ordered InSb0.0625As0.9375 (I-43m) was studied in r2SCAN+rVV10, where its calculated band-gap energy equals 0.09 eV.
Within DFT-r2SCAN, ordered Ta0.5Nb1.5Se (P4mm) is found to have an E_f of -0.62 eV atom⁻¹.
Be3Mo2B2 (Cmmm) was studied in DFT-r2SCAN, where its E_f equals -0.18 eV atom⁻¹.
Sc4ZrN5 (Immm) was studied in DFT-r2SCAN, where its E_f equals -2.17 eV atom⁻¹.